Simulation summary

* GaN, As atom occupying a N lattice site next to a Mn atom occupying a Ga lattice site (As_{N}–Mn_{Ga}), charge +2, spin 1, about C3v symmetry, nucleus: Ga with 3 N at 1.92 Å and 1 As at 2.32 Å, 3.8 Å from the atom with the most spin, mean of 3 alike: HSE06 (remark: the isotropic part lacks core polarization) principal value of A(⁶⁹Ga) closest to zero 10.4 MHz, intermediate-magnitude principal value of the ⁶⁹Ga hyperfine tensor 10.8 MHz, principal value of A(⁶⁹Ga) with the greatest magnitude 12.5 MHz